| compound | space group | system | theory | volume [Å³/atom] |
|---|---|---|---|---|
| orthorhombic Hf2ZrNbO8 | Pmm2 | (001) biaxial strain, ε = -0.8% | PET-OMat-S (machine-learned potential) | 11 |